Simulation summary

DFT-PBEsol run on cubic Ir (space group Fm-3m), germanium replacing iridium at the pure edge (1/2)⟨110⟩ dislocation, Burgers vector 1/2⟨110⟩, line along ⟨112⟩, glide plane (111), one defect per 9.4 Å of line finished: bulk value of the shortest Ge bond length = 2.71 Å, Lowdin charge of Ge, bulk = -0.38 e